DFT results

formula; space group; method; result
niobium ruthenium arsenide NbRuAs; Pnma; DFT (r2SCAN); "free-carrier plasma energy without interband screening 1.89 eV; smallest principal value of unscreened ħω_p 1.53 eV; lowest plasmon frequency 22.51 eV; percentage of solar radiation absorbed by an opaque slab 42 %; T_vis of a 10 nm film 15 %; energy width ΔE of the hyperbolic window 0.00 eV"
titanium tungsten carbide Ti4WC5; R-3m; DFT (r2SCAN); "free-carrier plasma energy without interband screening 3.99 eV; smallest principal value of unscreened ħω_p 3.81 eV; lowest plasmon frequency 12.50 eV; percentage of solar radiation absorbed by an opaque slab 48 %; T_vis of a 10 nm film 31 %; energy width ΔE of the hyperbolic window 0.00 eV"
SrIrPdAl2; P4/nmm; DFT (r2SCAN); "free-carrier plasma energy without interband screening 4.48 eV; smallest principal value of unscreened ħω_p 3.58 eV; lowest plasmon frequency 14.14 eV; quasi-static Q_LSPR (−ε_1/ε_2) at 633 nm 0.44; percentage of solar radiation absorbed by an opaque slab 35 %; T_vis of a 10 nm film 30 %"
tantalum vanadium gallium carbide TaVGaC; P-3m1; DFT (r2SCAN); "free-carrier plasma energy without interband screening 3.99 eV; smallest principal value of unscreened ħω_p 2.31 eV; lowest plasmon frequency 20.53 eV; percentage of solar radiation absorbed by an opaque slab 47 %; T_vis of a 10 nm film 25 %; energy width ΔE of the hyperbolic window 0.00 eV"
intermetallic La2ScPt4Ga3; P-4m2; DFT (r2SCAN); "free-carrier plasma energy without interband screening 3.48 eV; smallest principal value of unscreened ħω_p 2.28 eV; lowest plasmon frequency 13.01 eV; quasi-static Q_LSPR (−ε_1/ε_2) at 633 nm 0.10; percentage of solar radiation absorbed by an opaque slab 44 %; T_vis of a 10 nm film 33 %"
ScGaSn; Cmcm; DFT (r2SCAN); "free-carrier plasma energy without interband screening 5.18 eV; smallest principal value of unscreened ħω_p 4.50 eV; lowest plasmon frequency 14.35 eV; quasi-static Q_LSPR (−ε_1/ε_2) at 633 nm 0.31; percentage of solar radiation absorbed by an opaque slab 35 %; T_vis of a 10 nm film 22 %"
intermetallic ScZrRuZn; P4mm; DFT (r2SCAN); "free-carrier plasma energy without interband screening 4.03 eV; smallest principal value of unscreened ħω_p 3.94 eV; lowest plasmon frequency 13.75 eV; percentage of solar radiation absorbed by an opaque slab 47 %; T_vis of a 10 nm film 21 %; energy width ΔE of the hyperbolic window 0.00 eV"
yttrium bismuth selenide Y2BiSe; R-3m; r2SCAN+rVV10; "free-carrier plasma energy without interband screening 3.94 eV; smallest principal value of unscreened ħω_p 3.67 eV; lowest plasmon frequency 15.34 eV; percentage of solar radiation absorbed by an opaque slab 60 %; T_vis of a 10 nm film 49 %; energy width ΔE of the hyperbolic window 0.00 eV"